DFT results

the combined attack of HF and H3O⁺ on a Hf(OH)3-OHf(OH)3 cluster representing HfO2 with Hf–O bond rupture in aqueous medium (explicit solvation by 3 extra waters, 1 molar etchant in preassociated form, bond from metal to entering group formed first) was studied in ωB97M-V/C-PCM//B3LYP-D4 (remark: this method missed its lab check; the change with temperature is unreliable; the metal has fewer neighbors than in many solids, so may react far more easily than its film; the metal may hold too few waters; ωB97M-V's barriers on metals are below measured ones; forms with a further bridge, which can be much lower, were left out), where its lg(k/s⁻¹) per bond from Eyring theory at 80 °C and c(preassociated etchant) = 1 mol/L equals 5.5.

Within PBE0-D3(BJ)/SMD//B3LYP-D4, the aqueous cleavage of the Sn-N bond of SnF3-NHSn(OH)3 (a cluster model of the oxidised surface of a nitride of Sn) by F⁻ (3 further explicit waters, etchant at 1 mol/L, a path on which the metal first binds the new group) (remark: this method missed its lab check; the change with temperature is unreliable; a lower path may exist; the metal has fewer neighbors than in many solids, so may react far more easily than its film; the metal may hold too few waters; ωB97M-V's barriers on metals are below measured ones; forms with a further bridge, which can be much lower, were left out) is found to have a log10 of the pseudo-first-order Eyring rate constant per bond in s⁻¹ at 80 °C and 1 mol/L etchant of -3.6.

the aqueous cleavage of the Si-O bond of Si(CH3)(OH)2-OSiH3 (a cluster model of a low-k organosilicate) by acid hydrolysis with H3O⁺ (4 further explicit waters, etchant at 1 mol/L, associative path) was studied in PBE0-D3(BJ)/SMD//B3LYP-D4 (remark: this method missed its lab check; the change with temperature is unreliable; probably too high, as the hydronium must stay beside the bond), where its log10 of the pseudo-first-order Eyring rate constant per bond in s⁻¹ at 80 °C and 1 mol/L etchant equals -1.0 and its log10 of the pseudo-first-order Eyring rate constant per bond in s⁻¹ at 160 °C and 1 mol/L etchant equals -0.3.

Within LC-ωPBE-D3(BJ)/SMD//B3LYP-D4, the cleavage of the Si–N bond in the oxynitride cluster model Si(OSiH3)2(NH2)–NHSiH3 of silicon oxynitride by F⁻ and NH4⁺ in water (1 M pre-complexed etchant, +3 explicit H2O, associative route) (remark: this method missed its lab check; the change with temperature is unreliable; ωB97M-V's Si-N barriers are far below those from measured etch rates) is found to have a lg(k/s⁻¹) per bond from Eyring theory at 80 °C and c(preassociated etchant) = 1 mol/L of 4.4.

Ti-O bond breaking by F⁻(aq) in TiO2 modeled as a Ti(OH)F2-OTi(OH)3 cluster (3 extra explicit H2O, [etchant] = 1 M, incoming ligand coordinates to the metal first) was studied in r²SCAN-D4/SMD//B3LYP-D4 (remark: this method missed its lab check; the change with temperature is unreliable; the metal has fewer neighbors than in many solids, so may react far more easily than its film; the metal may hold too few waters; ωB97M-V's barriers on metals are below measured ones; forms with a further bridge, which can be much lower, were left out), where its log10 of the pseudo-first-order Eyring rate constant per bond in s⁻¹ at 80 °C and 1 mol/L etchant equals 8.1.

Within ωB97M-V/C-PCM//B3LYP-D4, the aqueous cleavage of the Ge-Ge bond of Ge(OH)2-Ge on an edge of a ten-atom cage cut from germanium and capped with H, as on a (100) face (a cluster model of germanium) by water (microsolvated by 3 additional waters, in pure water, direct adduct-free channel) (remark: this method missed its lab check; the change with temperature is unreliable; rough, as its top isn't a saddle; ωB97M-V's barriers for Ge and SiGe are far above those from measured etch rates) is found to have a log10 of the Eyring rate constant per bond (s⁻¹) in pure water at 80 °C of -7.8 and a log10 of the Eyring rate constant per bond (s⁻¹) in pure water at 160 °C of -5.6.

Within r²SCAN-D4/SMD//B3LYP-D4, In-Sb bond breaking by acid hydrolysis (H3O⁺, aqueous) in the In(OH)2(H2O)-SbH2 cluster model of InSb (hydrolysis in 1 M etchant with 3 extra explicit solvent waters) (remark: this method missed its lab check; the metal has fewer neighbors than in many solids, so may react far more easily than its film; the metal may hold too few waters; ωB97M-V's barriers on metals are below measured ones) is found to have a log10 of the pseudo-first-order Eyring rate constant per bond in s⁻¹ at 25 °C and 1 mol/L etchant of -8.8.

two-HF cleavage of the B-O bond of the BSG cluster B(OH)F-OSi(OH)3, aqueous phase (1 M pre-complexed etchant, +3 explicit H2O, associative route) was studied in ωB97M-V/C-PCM//B3LYP-D4 (remark: this method missed its lab check; the change with temperature is unreliable; rough, as its top isn't a saddle; a lower path may exist), where its lg(k/s⁻¹) per bond from Eyring theory at 80 °C and c(preassociated etchant) = 1 mol/L equals 3.9.

Within r²SCAN-D4/SMD//B3LYP-D4, the aqueous cleavage of the Si-F bond of Si(OH)3-F by OH⁻ (no further explicit waters, etchant at 1 mol/L, associative path) (remark: this method missed its lab check; the change with temperature is unreliable; with so few waters the barrier may be far off) is found to have a log10 of the pseudo-first-order Eyring rate constant per bond in s⁻¹ at 80 °C and 1 mol/L etchant of 4.4.

Within PBE0-D3(BJ)/SMD//B3LYP-D4, the aqueous cleavage of the Si-O bond of Si(OH)2-O in the ring Si(OH)2O(SiH2O) (a cluster model of strained SiO2) by two HF (1 M pre-complexed etchant, +3 explicit H2O, associative route) (remark: this method missed its lab check; the change with temperature is unreliable) is found to have a lg(k/s⁻¹) per bond from Eyring theory at 80 °C and c(preassociated etchant) = 1 mol/L of 6.1.

Within r²SCAN-D4/SMD//B3LYP-D4, the Si–C bond-breaking reaction between H2O and the organosilicate low-k model compound SiF3-CH3 in the aqueous phase (microsolvated with 1 extra H2O, in neat H2O, associative (via adduct)) (remark: this method missed its lab check; the change with temperature is unreliable) is found to have a log10 of the Eyring rate constant per bond (s⁻¹) in pure water at 80 °C of -9.7 and a log10 of the Eyring rate constant per bond (s⁻¹) in pure water at 160 °C of -7.0.

water-induced Si–O bond scission in aqueous SiF3-OSiH3 (a molecular model of SiO2) (no further explicit waters, etchant at 1 mol/L, associative path) was studied in ωB97M-V/C-PCM//B3LYP-D4 (remark: this method missed its lab check; the change with temperature is unreliable), where its log10 of the Eyring rate constant per bond (s⁻¹) in pure water at 80 °C equals -4.6 and its log10 of the Eyring rate constant per bond (s⁻¹) in pure water at 160 °C equals -2.2.

Within ωB97M-V/C-PCM//B3LYP-D4, the aqueous cleavage of the Si-O bond of Si(CH3)2-O in the ring Si(CH3)2O(SiH2O) (a cluster model of a low-k organosilicate) by water (3 additional explicit water molecules, pure water, associative mechanism) (remark: this method missed its lab check; the change with temperature is unreliable) is found to have a log10 of the Eyring rate constant per bond (s⁻¹) in pure water at 80 °C of 2.0 and a log10 of the Eyring rate constant per bond (s⁻¹) in pure water at 160 °C of 2.5.

Within PBE0-D3(BJ)/SMD//B3LYP-D4, the aqueous cleavage of the Si-Si bond of Si(SiH3)(OH)2-SiH3 (a cluster model of silicon) by HF2⁻ (1 further explicit water, etchant at 1 mol/L, associative path) (remark: this method missed its lab check; the change with temperature is unreliable; with so few waters the barrier may be far off) is found to have a log10 of the pseudo-first-order Eyring rate constant per bond in s⁻¹ at 80 °C and 1 mol/L etchant of 2.8.

the cleavage of the Si–O bond by H3PO4 in water for the SiF3-OSi(OH)3 cluster model of SiO2 (6 additional explicit water molecules, 1 M etchant, associative mechanism) was studied in r²SCAN-D4/SMD//B3LYP-D4 (remark: this method missed its lab check; the change with temperature is unreliable; a lower path may exist), where its log10 of the pseudo-first-order Eyring rate constant per bond in s⁻¹ at 80 °C and 1 mol/L etchant equals 6.0 and its log10 of the pseudo-first-order Eyring rate constant per bond in s⁻¹ at 160 °C and 1 mol/L etchant equals 5.1.

Si–N bond cleavage by aqueous H2F3⁻ in the silicon nitride cluster model Si(OH)3-NHSi(OH)3 (3 additional explicit water molecules, 1 M etchant, associative mechanism) was studied in r²SCAN-D4/SMD//B3LYP-D4 (remark: this method missed its lab check; the change with temperature is unreliable; ωB97M-V's Si-N barriers are far below those from measured etch rates), where its log10 of the pseudo-first-order Eyring rate constant per bond in s⁻¹ at 80 °C and 1 mol/L etchant equals 7.2.

Within ωB97M-V/C-PCM//B3LYP-D4, aqueous-phase Sn–O bond breaking by the HF2⁻ anion in tin silicate modeled by the SnF3-OSi(OH)3 cluster (3 extra explicit H2O, [etchant] = 1 M, incoming ligand coordinates to the metal first) (remark: this method missed its lab check; the change with temperature is unreliable; the metal has fewer neighbors than in many solids, so may react far more easily than its film; the metal may hold too few waters; ωB97M-V's barriers on metals are below measured ones; forms with a further bridge, which can be much lower, were left out) is found to have a log10 of the pseudo-first-order Eyring rate constant per bond in s⁻¹ at 80 °C and 1 mol/L etchant of 4.3.

Si–Ge bond oxidation in Si(GeH3)(OH)2-GeH3 (SiGe cluster model) by aqueous H2SO5 (multi-step oxidation pathway, 3 extra explicit waters, 1 mol L⁻¹ pre-associated etchant) was studied in LC-ωPBE-D3(BJ)/SMD//B3LYP-D4 (remark: this method missed its lab check; the change with temperature is unreliable; ωB97M-V's barriers for Ge and SiGe are far above those from measured etch rates), where its lg(k/s⁻¹) per bond from Eyring theory at 80 °C and c(preassociated etchant) = 1 mol/L equals -1.9 and its lg(k/s⁻¹) per bond from Eyring theory at 130 °C and c(preassociated etchant) = 1 mol/L equals -1.3.

Within r²SCAN-D4/SMD//B3LYP-D4, the aqueous cleavage of the Si-O bond of SiF3-OSiH3 (a cluster model of SiO2) by HF2⁻ (6 further explicit waters, etchant at 1 mol/L, associative path) (remark: this method missed its lab check; the change with temperature is unreliable) is found to have a log10 of the pseudo-first-order Eyring rate constant per bond in s⁻¹ at 80 °C and 1 mol/L etchant of 6.8.

Within r²SCAN-D4/SMD//B3LYP-D4, the Si-H bond of Si(SiH3)(OH)2-H, a model cluster for silicon, oxidized by aqueous peroxyacetic acid in the presence of HF (multi-step oxidation pathway, 3 extra explicit waters, 1 mol L⁻¹ pre-associated etchant) (remark: this method missed its lab check; the change with temperature is unreliable) is found to have a lg(k/s⁻¹) per bond from Eyring theory at 80 °C and c(preassociated etchant) = 1 mol/L of 4.0.

the aqueous cleavage of the Si-H bond of Si(OH)3-H by F⁻ with NH4⁺ (1 M pre-complexed etchant, +3 explicit H2O, associative route) was studied in r²SCAN-D4/SMD//B3LYP-D4 (remark: this method missed its lab check; the change with temperature is unreliable), where its lg(k/s⁻¹) per bond from Eyring theory at 80 °C and c(preassociated etchant) = 1 mol/L equals 3.2.

H3PO4-assisted water attack on B(OH)F–OSi(OH)3 with B–O bond rupture in the aqueous phase (molecular model of borosilicate glass) (3 additional explicit water molecules, 1 M etchant, associative mechanism) was studied in LC-ωPBE-D3(BJ)/SMD//B3LYP-D4 (remark: this method missed its lab check; the change with temperature is unreliable; rough, as its top isn't a saddle), where its log10 of the pseudo-first-order Eyring rate constant per bond in s⁻¹ at 80 °C and 1 mol/L etchant equals 4.9 and its log10 of the pseudo-first-order Eyring rate constant per bond in s⁻¹ at 160 °C and 1 mol/L etchant equals 4.5.

the aqueous cleavage of the Ge-O bond of GeH2(GeH3)-OH (a cluster model of germanium) by F⁻ (3 additional explicit water molecules, 1 M etchant, associative mechanism) was studied in r²SCAN-D4/SMD//B3LYP-D4 (remark: this method missed its lab check; the change with temperature is unreliable; rough, as its top isn't a saddle), where its log10 of the pseudo-first-order Eyring rate constant per bond in s⁻¹ at 80 °C and 1 mol/L etchant equals -0.2.

Within ωB97M-V/C-PCM//B3LYP-D4, the reaction SiF3-SiH(SiH3)2 + H2O (Si-Si cleavage, aqueous, Si cluster model) (3 additional explicit water molecules, pure water, associative mechanism) (remark: this method missed its lab check; the change with temperature is unreliable) is found to have a log10 of the Eyring rate constant per bond (s⁻¹) in pure water at 80 °C of -2.5 and a log10 of the Eyring rate constant per bond (s⁻¹) in pure water at 160 °C of -1.2.